Simulation summary

r²SCAN ΔSCF on r²SCAN+rVV10 geometries predicts that an F atom (bonded to Mo, and to Hf of the surface; one of 3 alike) of intact adsorbed MoF6 on a-HfO$_2$ (6.7 F/nm²) (adsorbed at a surface density of 0.84 × 10¹⁴ per cm²) (remark: not checked against measurements; one small patch, and a learned potential made the glass; the surface is metastable, as it has a lower form; a bond of the surface opens) has a core-level F 1s binding-energy shift (relative to F bonded to Mo in gaseous MoF6) of -2.48 eV, an initial-state part of the F 1s shift (relative to F bonded to Mo in gaseous MoF6) of -1.39 eV and a final-state (screening) part of the F 1s shift (relative to F bonded to Mo in gaseous MoF6) of -1.09 eV. transition-state theory on r²SCAN+rVV10 gives a Cr adatom on Pt(100) (remark: this method missed its lab check on barriers) a rate per path of hopping in the easiest direction (25 °C) of 0.0063 s⁻¹, a rate per path of hopping in the easiest direction (100 °C) of 6.0 s⁻¹, a rate per path of hopping in the easiest direction (250 °C) of 15000 s⁻¹ and a rate per path of hopping in the easiest direction (400 °C) of 1.1e+06 s⁻¹. DFT-PBEsol gives the band of the bend of CH bonded to two C (the 9th highest in wavenumber of 9 such; one mode per cell) at the reacting site after the step N-H* + SiPh(OMe)3 → N-SiPh(OMe)2* + MeOH on β-Si$_3$N$_4$(0001) functionalized with NH$_2$ at 6.0/nm² and NH at 6.0/nm² (1.5 nm² supercell) (remark: such values missed their lab check in r2SCAN+rVV10; the product may have lower forms) a harmonic wavenumber of 695 cm-1. HISS predicts that Sn on Si's site next to interstitial F in diamond cubic Si (Fd-3m) (net spin 1 μB at charge 0 and 0 μB at charge -1, in a metastable form at charge 0) (remark: one charge is never the lowest (negative U); such values missed their lab check) has a vertical emission energy if radiative (electron capture at charge 0) of 0.76 eV, a vertical photoionization energy (electron release from charge -1) of 1.23 eV, a vertical emission energy if radiative (hole capture at charge -1) of 0.20 eV and a vertical photoionization energy (hole release from charge 0) of 0.66 eV. DFT (r2SCAN) predicts that scandium replacing tantalum in Ta$_2$C (tantalum hemicarbide) (P-3m1, trigonal) (remark: not checked against measurements) has a solution energy (against bulk Sc and bulk Ta) of 0.37 eV. HSE06 on r²SCAN+rVV10 geometries gives wurtzite AlN with Ca on 4.17% of the cation sites and Sn on 4.17% of the cation sites (stress-free, one quasi-random Al44Ca2Sn2N48 cell, lowest unconstrained path found for polarization reversal in 48 formula units) (remark: not checked against measurements) a switching barrier of 81.5 meV per formula unit. r²SCAN+rVV10 predicts that a Cl atom (in Cl3Ti; bonded to Ti; accepting an H bond from O; one of 3 alike) of the adsorbed product of the step O-H* + TiCl4 → O-TiCl3* + HCl on Si$_{0.5}$Ge$_{0.5}$(100) with Si–OH and Ge–H on every dimer, alternating sides along the dimer row (adsorbed at a surface density of 0.82 × 10¹⁴ per cm²) (remark: one random arrangement of the alloy; the product may have lower forms) has a bond length Cl-Ti of 2.21 Å, a hydrogen-bond length from H to its acceptor (accepted from O) of 2.51 Å and a height above the adsorbate-free surface's top heavy atom of 1.7 Å. hybrid DFT (HSE06) predicts that a single silicon vacancy near the boundary between SiO$_2$ and (110) Si$_{0.75}$Ge$_{0.25}$ epitaxially strained to Si (Si$_{0.75}$Ge$_{0.25}$ side of interface 1, d = 6.7 Å, NN = 2 Ge + 2 Si) (remark: one site in one model; one charge is only metastable; this method missed its lab check) has a transition level above valence band of amorphous SiO2 (-2/-3) of 5.11 eV and a transition level below conduction band of amorphous SiO2 (-2/-3) of 2.36 eV. rev-vdW-DF2 predicts that the band of the bend of OH bonded to Si (mixed with the Si-O stretch of OH bonded to Si; motion of the slab's own bonds; one mode per cell) at the reacting site before the step O-H* + Ru(EtCp)(dmpd) → O-Ru(dmpd)* + EtCpH (dmpd = 2,4-dimethylpentadienyl) on hydroxylated (101) face of α-cristobalite SiO$_2$ with 4.9 OH nm⁻² present as single silanols (1.6 nm² supercell) (remark: not checked against measurements) has an infrared intensity (per cell, field normal to the surface) of 11 km/mol. HISS gives N-decorated O vacancy near the interface of amorphous SiO$_2$ on amorphous InGaZnO$_4$ (interface model 2) (in the amorphous InGaZnO$_4$, 1.2 Å away from interface 1) (remark: one site in one model; one charge is only metastable; the glass itself may hold the carrier; the defect moves or rebonds away from this site; a nearby site is lower; a lower state of another sort isn't counted; includes a wider rearrangement of the stack; an unsure charge correction; its depth differs with its charge; the same calculation in HSE06 missed its lab check) a transition level above valence band of amorphous InGaZnO4 (+4/+3) of 4.04 eV. r²SCAN on HSE06 geometries gives a pair made of calcium replacing aluminum and hydrogen at an interstitial site in α-alumina (charge -1, spin 1/2, about C1 symmetry, nucleus: O with 3 Al at 1.84 to 1.92 Å, 1 H at 2.00 Å and 1 Ca at 2.29 Å, 2.0 Å from the atom with the most spin) (remark: this charge is never the stable one; in a test radical the isotropic part was over 25% off the all-electron value) an isotropic ¹⁷O hyperfine coupling a of -55.1 MHz and an axial ¹⁷O hyperfine coupling b (A∥ = a + 2b) of -14.1 MHz. G0W0@ωB97X-D3(BJ)//ωB97X-D3(BJ) predicts that gaseous MoO2Me (name: methyldioxomolybdenum) (remark: not checked against measurements) has a binding energy of occupied level 13 (counted from the highest, with levels of like energy grouped) of 28.0 eV. DFT (r2SCAN) predicts that an O atom (bonded to 3 Ga; 2.74 Å from the defect) at an O vacancy (charge +2; the missing O was bonded to 2 Ga and 2 Zn; nearest metals Ga at 2.0 Å, Zn at 2.4 Å, Ga at 2.8 Å, Zn at 2.9 Å and Zn at 3.3 Å) in amorphous mixed oxide of indium, gallium and zinc in the atomic proportions 1:4:1 (remark: not checked against measurements; a learned potential made the glass; without the cell's charged background, about 0.2 eV higher per unit of positive charge; with the core hole its sign may differ) has an initial-state O 1s binding-energy shift (relative to its element's mean in the defect-free film) of 0.71 eV and an initial-state O 1s binding-energy shift (relative to the same atom without the defect) of 0.37 eV. r²SCAN + Kubo-Greenwood on PBEsol geometries predicts that randomly placed Cl atoms on Ir sites in IrAl (Pm-3m) (6.1 per 100 lattice sites, or 12% of the Ir sites, atoms at rest, averaged over directions) (remark: spin-orbit coupling, which is left out, would probably raise it; many defects may have changed form on relaxing; not fully relaxed) has a residual resistivity of 139 μΩ cm and a residual resistivity per defect concentration of 23 μΩ cm per % of sites. HSE06 on r²SCAN geometries gives an O atom (bonded to 2 Ga and 1 Zn; 3.29 Å from the defect) at an O vacancy holding one H (charge +1; as H on metal; the missing O was bonded to 2 In, 1 Ga and 1 Zn; nearest metals Ga at 1.8 Å, Zn at 2.1 Å, In at 2.2 Å, In at 2.5 Å and In at 3.4 Å) in amorphous mixed oxide of indium, gallium and zinc in the atomic proportions 3:2:1 (remark: such values missed their lab check; a learned potential made the glass) a quadrupole coupling C_Q of ¹⁷O of 5.78 MHz. LC-ωPBE-D3(BJ)/SMD//B3LYP-D4 predicts that the reaction of the SiCN model cluster Si(CH$_2$SiH$_3$)(OH)$_2$-NHSiH$_3$ with HF$_2$⁻ and NH$_4$⁺ in water that breaks the Si–N bond (3 additional explicit water molecules, 1 M preassociated etchant, associative pathway) (remark: this method missed its lab check; the change with temperature is unreliable; ωB97M-V's Si-N barriers are far below those from measured etch rates) has a log10 of the Eyring rate per bond in s⁻¹ (80 °C, 1 mol/L of preassociated etchant) of 2.2.